Computed values

HSE06 predicts that Yb5Si3(10-11) surface (space group #193) (7.1 Å thick film) (remark: doubtful: the cells may differ in a second way, such as a distortion that only some of them made, so their differences needn't come from the stated change) has a work function of 3.3 eV.